a-In-Zn-O (cation ratio In:Zn = 1:5), Zn atom (with a share of the trapped electrons; neighbours O at 1.95, 1.95 and 2.25 Å; nearest metal Zn at 2.35 Å; 2.14 Å from the defect) at an O vacancy holding one H (charge -1; as H on metal; the missing O was bonded to 1 In and 3 Zn; nearest metals Zn at 1.9 Å, Zn at 2.0 Å, Zn at 2.1 Å, In at 2.6 Å and Zn at 3.1 Å)
functional: r²SCAN ΔSCF
remark: not checked against measurements; a learned potential made the glass; metals trap two of the electrons, and in HSE06 such forms are almost never as stable as charge +1; without the cell's charged background, about 0.2 eV higher per unit of positive charge
Zn 2p core-level binding energy shift relative to the Zn average in the defect-free film: 0.28 eV

Ge(100)(2×1) with two H atoms per dimer (one on each Ge), etch step F2(g) → F (on a further Ge) + F (on the site's own Ge), with none of the surface's bonds parted, though Ge-Ge is stretched to 3.0 Å (the first reaction of F2 near the Ge-Ge back bond of (*Ge)2GeF2; once the site has reacted with 1 HF), simulation box with 1.28 nm² in-plane area
functional: HSE06-D3(BJ)//r²SCAN+rVV10
remark: not checked against measurements; its electronic state is in doubt
E(product) − E(separated reactants): -3.79 eV

α-cristobalite SiO2(101) surface with 4.9 single silanol groups per nm², band of the O-H stretch of weakly hydrogen-bonded OH bonded to Si (the lower in wavenumber of 2 such; one mode per cell) at the reacting site before the step O-H* + Ir(EtCp)(cod) → O-Ir(cod)* + EtCpH (cod = 1,5-cyclooctadiene), computational cell 1.6 nm² in area
functional: r²SCAN+rVV10
mean internuclear distance r of the bonds taking part in the stretch: 0.968 Å
Cartesian spring constant between the bonded atoms along the internuclear axis: 47.1 eV/Å²
length of the H···O hydrogen bond: 2.30 Å

fluorinated alpha-Al2O3(0001), 10.2 F/nm², ligand transfer F* + B(CH3)3 → CH3* + BF(CH3)2, which hands CH3 to a top Al atom (originally bonded to 2 O and 2 F), periodic surface cell, 1.37 nm² in area
functional: transition-state theory on ωB97M-V//r²SCAN+rVV10
remark: r2SCAN+rVV10 missed its lab check on barriers; the products lie above the transition state; the starting site has a lower form
log10(rate/s⁻¹) per free site, from the gas at 1 Torr and 150 °C: -0.7
log10(rate/s⁻¹) per free site, from the gas at 1 Torr and 250 °C: -0.5
log10(rate/s⁻¹) per free site, from the gas at 1 Torr and 350 °C: -0.4
log10 of the unimolecular rate constant in s⁻¹ at 150 °C, adsorbed state to transition state: 7.1
log10 of the unimolecular rate constant in s⁻¹ at 250 °C, adsorbed state to transition state: 8.0
log10 of the unimolecular rate constant in s⁻¹ at 350 °C, adsorbed state to transition state: 8.6

missing oxygen atom with 2 added hydrogen atoms near the interface of SiO2 with the polar faces of Al0.25Ga0.75N, 1.0 Å into amorphous SiO2 from interface 1 (metal-polar Al0.25Ga0.75N(0001)/SiO2)
functional: DFT-HSE06
remark: one site in one model; includes a wider rearrangement of the stack; the passivant doesn't stay bonded at the defect; not checked against measurements
dissociation energy into 2 free H atoms, Fermi level at the VBM of Al0.25Ga0.75N: 8.27 eV

Bi-for-W substitution in amorphous Ni55W45, site average
functional: RPBE on r²SCAN geometries
remark: not checked against measurements; a learned potential made the glass; only 1 site gave a value; sites were chosen for an easy hop of the host's atom
dopant–vacancy pair binding energy, adjacent W vacancy, positive if attractive: 1.04 eV

La2Si2O7 (amorphous), reaction Si-O + HF → Si-F + H-O of one molecule with one Si-O bond, for a representative 1.6 Å bond between the Si under attack (bound to 4 O) and the leaving-group O (bound to 1 Si and 2 La, at 124° and 134° to the bond)
functional: r²SCAN+rVV10
remark: a learned potential made the glass; other bonds change too; the molecule splits at another bond first
ZPE correction to the reaction energy (from the gas-phase molecule and pristine glass): 0.11 eV

thermal ALD of Ni2Al3 on Al-terminated Ni2Al3(10-11) from NiCp(NO), then Al(CH3CH(CH2)CH3)3, doses: 10 Pa for 2 s then 100 Pa for 10 s, with 5 s purges
functional: a mean-field microkinetic model on optB88-vdW//rev-vdW-DF2 (worse than guessing on published processes)
remark: this model missed its lab check; growth from the precursor alone may be false; the model has no sink for the precursor's carbon, so any that stays limits growth; no growth of Ni2Al3, with solid C favoured; that may be false, as this functional puts deposition too far uphill; the co-reactant alone keeps depositing its own metal
net Al gain per ALD cycle at a substrate temperature of 300 °C: 0.00 atoms/nm²
net Ni gain per ALD cycle at a substrate temperature of 300 °C: 0.00 atoms/nm²
net Al gain per ALD cycle at a substrate temperature of 400 °C: 0.00 atoms/nm²
net Ni gain per ALD cycle at a substrate temperature of 400 °C: 0.00 atoms/nm²